Calculated properties

crystal  symmetry  theory  magnetization M [Bohr magnetons per atom]
YRu$_{3}$Be$_{2}$  P6/mmm  DFT-LDA  0.00